DFT results

Formula & Case & Theory & Remark & Ga 2p chemical shift in binding energy, referenced to the average of all Ga sites in the defect-free film [eV] \\
\hline
amorphous In-Ga oxide (In:Ga = 1:5) & Ga atom (with a share of the trapped electrons; neighbours O at 1.87, 1.95 and 2.02 Å; nearest metal Ga at 2.56 Å; 1.48 Å from the defect) at an O vacancy (charge 0; the missing O was bonded to 3 Ga; nearest metals Ga at 1.5 Å, Ga at 1.6 Å, Ga at 2.3 Å, In at 3.1 Å and Ga at 3.4 Å) & r2SCAN ΔSCF & not checked against measurements; a learned potential made the glass & -0.32 \\
amorphous InGaZnO$_4$ generated with a cooling rate of 270 K/ps & Ga atom (with a share of the trapped electrons; neighbours O at 1.89, 1.90 and 1.91 Å; nearest metal Ga at 2.37 Å; 2.28 Å from the defect) at interstitial H (charge -1; as a hydroxyl; nearest metals Ga at 2.3 Å, Ga at 2.6 Å, In at 2.9 Å, Ga at 2.9 Å and Zn at 3.0 Å) & LAK ΔSCF on r2SCAN geometries & not checked against measurements; a learned potential made the glass; metals trap two of the electrons, and in HSE06 such forms are almost never as stable as charge +1; includes a lasting rearrangement of the glass; without the cell's charged background, about 0.2 eV higher per unit of positive charge & 0.02 \\